DFT results

Task: estimate the SCAN result for a (110)-oriented surface of zinc-blende ZnTe (10.7 Å film).
Answer: electron affinity χ 3.29 eV
Experimentally, ZnTe (F-43m) has an electron affinity of 3.5 eV (approximate value).

Q: What does PBEsol give for an As-for-S substitution in MgPb2S2Se in #164 (under +3% of biaxial strain in the (0001) plane (on the ordered crystal's own axes), 25% As)?
A: The theoretical largest energy gap near the Fermi level is 0.347 eV and the theoretical occupied-unoccupied gap is 0.000 eV.

Q: What does r2SCAN give for a neutral vacant C site (site 4 of 4) in GeSi9C4 in #8 (42-atom cell)?
A: The mean radial shift ⟨Δr⟩ of the defect's first neighbours (negative if inward) is -0.223 angstrom and the max. displacement of host atoms is 1.457 angstrom.

Q: What does PBE give for a (010)-oriented surface of Al2GaAs3 in #44 (18.3 Å film)?
A: The surface energy is 0.73 J m⁻².

Q: What does LDA give for Cu3Au-type Pt3Mn?
A: The average DOS within approximately ±0.2 eV of the Fermi level is 0.898 states/eV per atom, the spin polarization near EF is 36.30 % and the maximum local spin moment is 3.566 Bohr magnetons.
Experiment gives it an ordered moment of 3.64 μB (Cu3Au type, for Mn, ordered state).

Q: What does PBE give for a Se-for-I substitution in Na3Cl2I in #164 (under +2.4% of biaxial strain in the (0001) plane (on the ordered crystal's own axes), 1 in 4)?
A: The unit cell dimension a is 4.328 angstrom, the unit-cell edge length c is 10.11 angstrom, the average of the 6 shortest interatomic distances from the doping site is 3.088 angstrom and the relative change in volume per atom is -0.304 %.

Task: estimate the SCAN result for a Cu-for-Mg substitution in geikielite (magnesium titanate) in #148 (1 in 8).
Answer: total spin moment per cell 1 Bohr magnetons and maximum local spin moment 0.673 Bohr magnetons

Task: estimate the PBE result for Mn substituting for Hf in HfTiSi2 in P21/m (1 in 8).
Answer: average DOS within approximately ±0.4 eV of the Fermi level 0.423 states/eV per atom, spin polarization near EF 8.24 %, total spin moment per cell 2.836 Bohr magnetons and maximum local spin moment 2.791 Bohr magnetons